GGA-PBE gives the (001) surface of NaLuO2 (I41/amd) (10.1 Å film) a mean distance to the nearest neighbour of 2.192 Å, a distance between the film's outermost nuclei of 8.106 Å and a shortest distance between two atoms of 2.081 Å.